{"formula": "hcp Ru (20-21)[1-210] symmetric tilt grain boundary containing Ta", "case": "on a Ru site at a distance of 2.4 Å from the grain boundary plane, 1 solute atom per 0.72 nm² of boundary", "xc": "DFT-r2SCAN", "remark": "this method missed its lab check", "segregation energy from a substitutional site in bulk Ru (negative if bound) [eV]": -0.07}